DFT results

| crystal | space group | theory | formation energy from the elements [eV atom⁻¹] |
|---|---|---|---|
| Nb$_2$Mo$_2$S$_5$Se$_3$ | P3m1 | PBE+D3(BJ) | -0.94 |